Computed values

crystal & functional & remark & result \\
\hline
Ni$_{3}$Se$_{2}$(01$\bar{1}$2)/Y$_{4}$C$_{5}$(110) & r²SCAN+rVV10 & - & work of separation 1.72 J/m²; shortest distance across 1.78 Å; contact potential 1.31 eV \\
VRh$_{3}$(111)/hexagonal MoS$_{2}$(0001) & r²SCAN+rVV10 & this method failed a lab check: work of separation & work of separation 1.75 J/m² \\